Calculated properties

crystal  space group  functional  remark  formation energy [eV/atom]  experiment
B2NP  R3m  DFT (PBE)  -  -0.3  -
monoclinic WSnO5  Pm  DFT (PBE)  -  -1.8  -
orthorhombic lithium tetrafluoroborate  Cmcm  RPBE  doubtful: it includes the strain energy of another functional's geometry  -2.9  LiBF4 (orthorhombic): formation enthalpy -1876 kJ/mol (298.15 K)
tetragonal InAu  P4/mmm  DFT (PBE)  doubtful: it includes the strain energy of another functional's geometry  -0.1  InAu (phase not stated): formation enthalpy -10.8 kcal/mol, or -0.234 eV/atom (298.15 K)
rhombohedral NiFeSi2O6  R-3  RPBE  doubtful: it includes the strain energy of another functional's geometry  -1.5  -
zinc blende tin carbide  F-43m  r2SCAN+rVV10  -  0.7  -
SiO2  P6222  PBEsol+D3(BJ)  doubtful: it includes the strain energy of another functional's geometry  -2.9  SiO2 (phase not stated): formation enthalpy -910.9 kJ/mol (298 K)
Mn2NF  R-3m  DFT (PBEsol)  not the ground state; doubtful: it includes the strain energy of another functional's geometry  -0.6  -
rhombohedral OsTaLi2O6  R3  PW91  doubtful: it includes the strain energy of another functional's geometry  -2.0  -
tetragonal Al2Zn  I4/mcm  PET-OMAD-S (machine-learned potential)  -  0.1  -
H2CdO2  P3m1  PBE+D3(BJ)  -  -0.9  H2CdO2 (hexagonal, P-3m1): formation enthalpy -561 kJ/mol (298 K)
SbAgSn2In2  P-6m2  SCAN  doubtful: it includes the strain energy of another functional's geometry  0.2  -